Simulation summary

## AlWO4 (aluminum tungsten oxide) in C2/m, monoclinic
DD-r2SCANH with spin-orbit coupling results
computed VBM–CBM gap: 2.8 eV